Compound; Space group; Theory; Remark; Energy of mixing ΔE_mix (reference states: TiS2 and ZrS2, both in space group Fd-3m) [meV per atom]
ordered Zr0.75Ti0.25S2; #166; HSE; doubtful: the cell and its end members may not have kept one structure; 9.835
ordered Zr0.25Ti0.75S2; #166; GFN1-xTB (tight binding); doubtful: the cell and its end members may not have kept one structure; -42.11